DFT-r2SCAN gives interstitial H next to a C-for-O substitution in monoclinic ZrO₂ (charge +1, on the O site with 3 Zr at 2.05 to 2.16 Å) a Bader charge of O (one atom 1.9 Å from the defect's centre) of -1.20 e, a Bader charge of Zr (one atom 2.3 Å from the defect's centre, the lower in value of 2 sorts there) of 2.50 e, a Bader charge of Zr (one atom 2.3 Å from the defect's centre, the higher in value of 2 sorts there) of 2.57 e, a Bader charge of O (one atom 2.6 Å from the defect's centre) of -1.29 e, a Bader charge of O (one atom 2.7 Å from the defect's centre) of -1.37 e and a Bader charge of O (mean over 2 atoms 2.8 Å from the defect's centre) of -1.36 e.
ωB97M-V/C-PCM//B3LYP-D4 gives the aqueous cleavage of the Si-O bond of SiH3-OH by HF (3 further explicit waters, etchant at 1 mol/L, associative path) (remark: this method missed its lab check; no saddle was found, so a constrained structure stands in for it) a Gibbs energy of the third transition state relative to the separated reactants (Si-O breaks, 25 °C) of 11.1 kJ/mol.
harmonic transition-state theory on r2SCAN+rVV10//rev-vdW-DF2 gives the reaction Ru(PhEt)(chd)* → Ru(chd)* + PhEt* on Ru(0001) precovered with 5.0 H per nm² (1.59 nm² cell, PhEt: ethylbenzene, chd: 1,3-cyclohexadiene) (remark: the same calculation in rev-vdW-DF2 missed its lab check on clean surfaces' barriers; the search may have missed a lower arrangement of the layer; the path may rise further; only an estimate, as no saddle converged; may be too fast, as any rise to the separated fragments isn't counted) a log10 of the forward rate constant in s⁻¹ (200 °C) of 2.6, a log10 of the forward rate constant in s⁻¹ (300 °C) of 4.3 and a log10 of the forward rate constant in s⁻¹ (400 °C) of 5.5.
ωB97M-V//ωB97X-D3(BJ) predicts that the gas-phase dissociation Hf(NHMe)4 → Hf(NHMe)3 + NHMe (remark: not checked against measurements) has a bond dissociation energy at 0 K of 4.31 eV.
DFT-r2SCAN predicts that an O atom (bonded to 3 In and 1 Zn at 2.05 to 2.21 Å) in amorphous In-Ga-Zn oxide (In:Ga:Zn = 4:2:3) (defect-free, quenched sample 1) (remark: such values missed their lab check; a learned potential made the glass) has a quadrupole coupling C_Q of ¹⁷O of 2.02 MHz and a field-gradient asymmetry η of 0.15.
transition-state theory on optB88-vdW//r2SCAN+rVV10 gives the reaction N-H* + MoCl5 → N-MoCl4* + HCl at a full inhibitor layer of 1,2-ethanedithiol (bound by ethanedithiol + NH2* → C2H5S2* + NH3; 3.4 per nm²) on amorphous Si₃N₄ with surface densities of 4.3 NH₂ and 4.3 NH per nm² (1.16 nm² cell, gas at 10 Pa) (remark: not checked against measurements; its edge-sharing tetrahedra may be unusually reactive; one patch of a glass that a learned potential made; the reference layer relaxed to a lower form; the slab has a lower form; with estimated vibrations) a log10 of the net rate per site in s⁻¹, ignoring competing reactions (250 °C) of -12.6, a log10 of the net rate per site in s⁻¹, ignoring competing reactions (400 °C) of -10.2 and a log10 of the net rate per site in s⁻¹, ignoring competing reactions (550 °C) of -8.7.
HSE06 (partly with r2SCAN force constants) + T-matrix and Boltzmann transport gives an As-for-Mg substitution in MgO (charge +1, no free-carrier scattering, 1e20 defects/cm³) (remark: the same calculation in r2SCAN missed its lab check on dopants that give free carriers; the defect's scattering is probably a little low) a lattice thermal conductivity at 300 K (with only the defect's force-constant change) of 48.2 W/(m K).
rev-vdW-DF2 predicts that the band of the bend of OH bonded to two Hf (mixed with the rock of CH3 bonded to Si; the lower in wavenumber of 2 such; one mode per cell) at the reacting site after the step O-H* + SiMe3Cl → O-SiMe3* + HCl on hydroxylated monoclinic HfO2(-111), with 2.3 terminal OH and 2.3 bridging OH per nm² (1.3 nm² cell) (remark: such values missed their lab check in r2SCAN+rVV10; the product may have lower forms) has a harmonic wavenumber of 740 cm-1.